Simulation summary

## NaIn2AlF6 (space group Fm-3m)
HSE06, of the electrons alone, at long wavelengths results
birefringence Δn: 0.000
refractive index: 1.740

## La2SnS4 (space group Cc)
r²SCAN, of the electrons alone, at long wavelengths results
birefringence Δn: 0.029
refractive index: 2.904